Task: estimate the DFT-PBEsol result for In₅BiSe₄ (space group Immm, orthorhombic).
Answer: elastic Debye temperature 181.0 K

Task: estimate the TM result for CrPb (space group P21).
Answer: density of states within about 0.2 eV of the Fermi level 0.519 states/eV per atom and largest spin moment on one atom 3.712 μB

Q: What does DFT-r2SCAN give for Ca₂TaCo₄Si₃ (space group P4̄m2, tetragonal) (keeping the Ca₂TaIr₄Si₃ lattice)?
A: The elastic constant C33 is 56.23 GPa, the elastic constant C44 is 50.39 GPa, the Poisson's ratio (Hill average) is 0.200, the longitudinal speed of sound in a polycrystal is 4.514 km/s, the transverse speed of sound in a polycrystal is 2.764 km/s and the elastic Debye temperature is 349.9 K.

Q: What does DFT-r2SCAN give for Pd₁₀Au₂SeS (space group I4/mmm, tetragonal)?
A: The volume is 16 Å³/atom.

Task: estimate the DFT-PBEsol result for Ba₂ScNbO₆ (space group Amm2, orthorhombic) ((010) in-plane biaxial strain of -3%) (remark: without LO-TO splitting).
Answer: top optical phonon 816 cm-1

Task: estimate the MACE-MPA-0 (machine-learned potential) result for Ba₂Au₄Zn₃Ga (space group P4̄m2, tetragonal).
Answer: elastic constant C44 21.47 GPa, Poisson's ratio (Hill average) 0.356, longitudinal speed of sound in a polycrystal 2.783 km/s, transverse speed of sound in a polycrystal 1.316 km/s and elastic Debye temperature 153.8 K

Q: What does LAK give for orthorhombic MgSiN2 (space group Pna21)?
A: The hole mass (harmonic mean over directions) is 1.448 m_e and the median energy of the optical transitions is 10.44 eV.

Q: What does DFT-HSE06 give for LaY₄ScO₉ (space group Cm, monoclinic)?
A: The calculated smallest direct gap is 5.376 eV.